| Formula | Space group | Theory | B$_{0}$ [GPa] |
|---|---|---|---|
| MnFeH$_{2}$ | P4/mmm | DFT-PBEsol | 242 |
| V$_{3}$Te | Pm$\bar{3}$n | DFT (r2SCAN) | 191 |